Computed values

Crystal & Symmetry & Case & Theory & Remark & Result & experiment \\
\hline
ordered Mg$_{0.5}$Cd$_{0.25}$Zn$_{0.25}$S & P3m1 & P3m1 atomic arrangement with 30% mixed pairs & r2SCANh & doubtful: it includes the strain energy of another functional's geometry & energy relative to the P3m1 order with 20% unlike pairs 1.052 meV/atom & - \\
ordered Ge$_{2.5}$Si$_{1.5}$C$_3$ & Cm & (001) plane strained biaxially by -2% & r²SCAN & - & longest distance from Ge to its first shell of neighbours 2.046 Å; strain normal to the (001) plane 1.432 % & - \\
Ca2Co3As4 & P4mm & - & LDA & - & volume 16.2 Å³/atom & - \\
hexagonal VSi$_2$ & - & - & r²SCAN & - & lattice constant a 4.534 Å; lattice constant c 6.322 Å; density 4.741 g/cm³; mean distance to the nearest neighbour 2.472 Å; shortest distance from V to its first shell of neighbours 2.490 Å; longest distance from V to its first shell of neighbours 2.650 Å & a = 4.56, c = 6.36 Å (C40), density 4.71 g/cm³ (CrSi2 type, X-ray density) \\
BeZnTe$_2$ & P$\bar{4}$m2 & (001) plane strained biaxially by -1.5% & GGA-PBEsol & - & static permittivity 9.9 & - \\
WMoS4 & Cm & - & LDA & doubtful: it includes the strain energy of another functional's geometry & energy of formation -1.07 eV/atom & - \\
Ga4Al3P2As5 & Imm2 & - & r²SCAN & - & volume 22.1 Å³/atom & - \\
Sc4Ag2TlAl & R-3m & - & PET-OMat-S (machine-learned potential) & - & elastic constant C44 28.19 GPa; Poisson's ratio (Hill average) 0.314; longitudinal speed of sound in a polycrystal 4.338 km/s; transverse speed of sound in a polycrystal 2.258 km/s; elastic Debye temperature 272.4 K & - \\